formula & space group & functional & result \\
\hline
HfVP & Pnma & r²SCAN & C44 146 GPa; C55 109 GPa; C66 165 GPa \\
C$_{10}$H$_7$F$_2$MnO$_2$ & P$\bar{1}$ & r2SCAN+rVV10 & C11 22.7 GPa; C12 9.2 GPa; C13 6.7 GPa; C22 22.1 GPa; C23 8.7 GPa; C33 27.6 GPa \\